DFT results

Compound, System, Method, RPA-corrected E_vac (most electronegative element) [eV]
seifertite (SiO2), neutral O monovacancy, r²SCAN with the RPA's correction, 7.01